| formula | system | theory | ¹⁷O HFC principal value A$_{ii}$ (lowest in magnitude) [MHz] | intermediate-magnitude principal value of the ¹⁷O hyperfine tensor [MHz] | principal component of A(¹⁷O) with the largest absolute value [MHz] | core spin-polarisation contribution to A$_{iso}$(¹⁷O) [MHz] |
|---|---|---|---|---|---|---|
| rock salt MgO | Ti–H complex (Ti$_{Mg}$–H$_{i}$), charge -1, spin 1, about C3v symmetry, nucleus: O with 6 Mg at 2.00 to 2.23 Å and 1 H at 2.05 Å, 3.74 Å from the atom with the most spin | HSE06 | 2.84 | 2.84 | 3.59 | -0.35 |